compound & space group & theory & remark & compression modulus [GPa] \\
\hline
TaMoN$_2$ & No. 25 & PET-MAD-S 1.6 (machine-learned potential) & - & 246 \\
Cr$_2$PAs & No. 187 & PET-OMat-S (machine-learned potential) & - & 59 \\
Fe$_3$GaN & No. 221 & PBEsol & doubtful: a missing or small moment may come from starting with too little spin, or none & 277 \\
GeSc$_2$Sb$_2$Te$_7$ & No. 156 & rVV10 & - & 37 \\